Calculated properties

With ωB97M-V//r2SCAN+rVV10, we obtain for the reaction O-TaCl4* + H2O → O-TaCl3(OH)* + HCl (co-reactant's ligand exchange; following O-H* + TaCl5 → O-TaCl4* + HCl; the grafted Ta is bonded to one O and one OH of the surface) on amorphous InGaZnO$_4$ with 6.9 OH/nm² (surface supercell of 1.16 nm²) (remark: r2SCAN+rVV10 missed its lab check on barriers; a higher saddle may lie on the way; one patch of a glass that a learned potential made; other bonds change too) an activation barrier relative to the adsorbed state of 1.23 eV and an overall energy barrier including desorption (largest rise from any state to a later one) of 1.23 eV.